Computed values

orthorhombic WAlSeS₃ (Amm2) by GGA-PBEsol (remark: doubtful: the cell and its end members may not have kept one structure) → formation energy referenced to the Cmmm phases of WAlS₄ and WAlSe₄ 9.034 meV per atom